compound & symmetry & system & theory & remark & surface energy σ [J m-2] \\
\hline
ZrTiVMn3 & R3m & (12-32) surface & DFT-r2SCAN & - & 2.16 \\
NiO2 & P42/mnm & (211) surface & DFT-r2SCAN & perhaps lowered by a distortion & 1.24 \\
nickel ditelluride & Fd$\bar{3}$m, #227 & (110)-oriented surface, spin-unpolarized & r²SCAN+rVV10 & - & 0.63 \\
La$_{2}$Co$_{3}$NiB$_{4}$ & C222, #21 & (010)-oriented surface, spin-unpolarized & DFT-r2SCAN & - & 1.66 \\